Calculated properties

Compound, System, Functional, Remark, Result
amorphous InGaZnO4 (cooled at 3 K/ps), "O atom (bonded to 2 Ga and 1 Zn; 3.21 Å from the defect) at an O vacancy holding one H (charge +1; as H on metal; the missing O was bonded to 1 Ga and 2 Zn; nearest metals Ga at 1.5 Å, Zn at 2.0 Å, Zn at 2.6 Å, Ga at 2.9 Å and Ga at 2.9 Å)", HSE06 on r²SCAN geometries, "such values missed their lab check; a learned potential made the glass; includes a lasting rearrangement of the glass; the sign means little, as η is near 1", ¹⁷O C_Q 4.96 MHz
phosphorus-doped SiGe (F-43m) with a dopant concentration of 7.3×10²⁰ atoms/cm³ (3.12% of the germanium replaced), "ordered alloy, neutral dopants in a periodic supercell, undoped r2SCAN lattice parameters, without SOC", TASK on r²SCAN geometries, not checked against measurements, Fermi energy measured from the bottom of the conduction band 0.224 eV
wurtzite-phase Al0.67Sc0.33N in which phosphorus occupies 4.17% of the anion positions, "fully relaxed Al32Sc16P2N46 supercell, one special quasi-random structure", LDA, the same calculation in r2SCAN+rVV10 missed its lab check, optical dielectric constant normal to the c-axis 5.60; ε_∞ parallel to c 6.08
"hydroxylated monoclinic HfO2(-111), with 2.3 terminal OH and 2.3 bridging OH per nm²", "band of the O-H stretch of hydrogen-bonded OH bonded to two Hf (one mode per cell) at the reacting site after the step O-H* + SiMe3(NMe2) → O-SiMe3* + HNMe2, 1.3 nm² cell", r²SCAN+rVV10, such values missed their lab check in r2SCAN+rVV10; the product may have lower forms; rough for a hydrogen-bonded group, anharmonic vibrational frequency in the Morse approximation 2984 cm^-1
"fluorinated bixbyite Y2O3(111), with 3.1 F per nm²", "reaction Y* + 3 F* + Hhfac(g) → Y vacancy + YF2(hfac)(g) + HF(g) at a top Y atom (originally bonded to 3 O and 3 F), 1.94 nm² cell", RPBE//r²SCAN+rVV10, r2SCAN+rVV10 missed its lab check on which materials etch, ΔE_rxn per atom removed (overall reaction) 5.50 eV
CH2NH* → CH2N* + H* on Ir(111), -, optB88-vdW//rev-vdW-DF2, the same calculation in rev-vdW-DF2 missed its lab check, barrier height from the adsorbed reactant to the transition state 1.32 eV; transition-state energy referenced to the vapour-phase reactant -0.49 eV
Ge(001)-(2×1):H surface (termination intact outside the sites involved), "loss peak (mostly the symmetric Ge-H stretch of GeH3 bonded to Ge) in the infrared difference spectrum (after less before, reacting groups only, field normal to the surface, 20 cm-1 line width) of the step GeH3* → GeH* + H2(g) (at the two atoms of one dimer (Ge-GeH3 and Ge-H)), cell area 2.6 nm²", r²SCAN+rVV10, the product may have lower forms, harmonic vibrational wavenumber ν̃ 2119 cm^-1
aqueous C10H12N2O8⁴⁻, "singlet; ligand, in any protonation state: ethylenediaminetetraacetate", B3LYP-D4/C-PCM with no outer waters, -, ZPVE 605.6 kJ/mol